Calculated properties

Calculations on N2H4* on O-precovered Ru(0001), 9.8 O nm⁻² (1.02 nm² cell) with rev-vdW-DF2 yield a q_ads (Bader) of 0.31 e, an adsorption-induced work function shift Δφ of -1.50 eV and a harmonic ν_max of the adsorbate of 3372 1/cm.
With PBEsol on HSE06 geometries, we obtain for a pair made of an arsenic substitutional and a platinum substitutional in diamond cubic Si (charge -1, spin 1, about C3v symmetry) (remark: the ground state is unsure; sensitive to the k-mesh) a total net spin on arsenic atoms of 0.03 electrons, a total net spin on platinum atoms of 0.25 electrons and a total net spin on silicon atoms of 1.72 electrons.